DFT results

* LaO2 (Amm2): r2SCAN ΔE relative to Immm -10.05 meV atom⁻¹
* Mo3Ti (P4/mmm): EAM (force field) ΔE relative to Immm 2.37 meV atom⁻¹
* N (P63/mmc): rev-vdW-DF2 ΔE relative to Immm 6.51 meV atom⁻¹
* CaO2 (C2/c): HSE06 (remark: doubtful: it includes the strain energy of another functional's geometry) ΔE relative to Immm -7.80 meV atom⁻¹